the gas-phase ion-pair formation e⁻ + Ru(CO)3(PF3) → Ru(CO)2(PF3)⁻ + CO⁺ + e⁻ / B2GP-PLYP-D3(BJ)//ωB97X-D3(BJ) (remark: not checked against measurements) / 0 K thermochemical threshold energy 13.68 eV
the reaction CHCHCHCHCHC* → CHCHCH* + CHCHC* on Si-terminated tetragonal MoSi2(112) / rev-vdW-DF2 (remark: this method missed its lab check) / transition-state energy relative to the adsorbed reactant 1.50 eV
gas-phase dissociative electron attachment e⁻ + AsH(NHMe)2 → AsH(NHMe) + NHMe⁻ / ωB97M-V//ωB97X-D3(BJ) (remark: not checked against measurements) / 0 K thermochemical threshold energy 2.19 eV
α-AlF<sub>3</sub>(11-20) slab, ligand transfer F* + Sn(acac)2 → acac* + SnF(acac), which hands acac to a top Al atom (originally bonded to 5 F), periodic surface cell, 1.39 nm² in area / r2SCAN+rVV10 (remark: not checked against measurements) / binding energy of the reactant on the surface before reaction (negative if bound) -2.59 eV / E<sub>rxn</sub>, isolated reactants to isolated products -1.74 eV / E(adsorbed products) − E(separated reactants) -2.05 eV / ΔE<sub>des</sub> of the gaseous product 0.31 eV
β-trisilicon tetranitride, nearest-neighbor Mg<sub>Si</sub>–P<sub>Si</sub> pair, charge -1, C1 symmetry, local vibrational mode: the highest of 4 found about its light atoms, mostly of atoms other than the defect's P / r2SCAN (remark: further local modes may be missing) / harmonic vibrational frequency 1214 1/cm
rutile TiO2 with 2 Ga for Ti and 1 O vacancy in 8 formula units, lowest arrangement found, (110) film at 0% biaxial strain, space group Cm, the ideal rutile cell's axes a ≤ b / LDA (remark: the same calculation in r2SCAN+rVV10 missed its lab check; functionals disagree on whether it's polar; for one orientation of the dopants; r2SCAN+rVV10 missed a lab check of how strain shifts anatase's soft mode; undoped rutile TiO2 comes out much too soft) / wavenumber of the soft transverse optical phonon polarised along a 42 1/cm / b-axis soft-mode frequency 42 1/cm / c-axis soft-mode frequency 143 1/cm / soft-mode fraction of the ionic dielectric constant along a 0.40 / fraction of the b-axis ionic permittivity due to the soft mode 0.40 / fractional soft-mode contribution to ε<sub>ion</sub> along c 0.14
aluminum(III) oxide, O recoil, corundum structure, PKA coordinated by 4 Al, 190-atom supercell at 0 K, recoil direction [-0.57 1 -0.43 -0.25], 48° from the direction to a bonded neighbor, impact parameter 1.1 Å with the O atom 4.5 Å ahead / r2SCAN molecular dynamics (remark: this method missed its lab check in oxides; from the kinematics of one head-on collision with a free atom) / threshold H ion energy for any lasting displacement damage 139 eV / threshold He ion energy for any lasting displacement damage 48.6 eV / threshold B ion energy for any lasting displacement damage 32.3 eV / threshold F ion energy for any lasting displacement damage 31.3 eV / threshold Ar ion energy for any lasting displacement damage 38.1 eV / threshold As ion energy for any lasting displacement damage 53.6 eV
neutral complex [PtCl₂(OH)₂(H₂O)₂] in water, octahedral coordination, spin singlet / B3LYP-D4/C-PCM with no outer waters / Pt–Cl bond length 2.351 Å / Pt–OH bond length 1.964 Å / platinum–water bond length 2.114 Å
Al(CH3CH(CH2)CH3)3I adsorbed on Al-terminated θ-CuAl2(001) / rev-vdW-DF2 / net atoms-in-molecules (AIM) charge of the adsorbate -0.88 e / adsorption-induced work function shift Δφ for a surface area of 1.83 nm² per adsorbate 0.25 eV / highest adsorbate normal-mode frequency (harmonic approximation) 3000 1/cm
amorphous InGaZnO4, Zn atom (neighbours O at 1.96, 1.98, 2.06, 2.16 and 2.27 Å; nearest metal Ga at 2.95 Å; 2.64 Å from the defect) at interstitial H (charge +1; as a hydroxyl; nearest metals Ga at 2.3 Å, Zn at 2.6 Å, In at 2.8 Å, In at 2.9 Å and In at 3.0 Å) / HSE06 ΔSCF on r2SCAN geometries (remark: not checked against measurements; a learned potential made the glass; includes a lasting rearrangement of the glass; without the cell's charged background, about 0.2 eV higher per unit of positive charge) / Zn 2p XPS binding energy shift vs. the mean over Zn atoms in the defect-free film -0.26 eV
the reaction AlH3I* + ScI2* → AlH2I* + ScHI2* on Al/Sc-terminated Al3Sc(111) / r2SCAN+rVV10//rev-vdW-DF2 (remark: the same calculation in rev-vdW-DF2 missed its lab check; a pose with a barely broken bond is lower; the barrier may be too low, as DFT didn't follow the whole path; a lower minimum lies just before the saddle; the top lies below the separated reactants or products) / activation barrier from reactants adsorbed at infinite separation -0.75 eV
gaseous ZrCl4(CO)⁻, doublet, anion of: carbonyltetrachlorozirconium / ωB97X-D3(BJ) / widest Cl–Zr–Cl angle 143 deg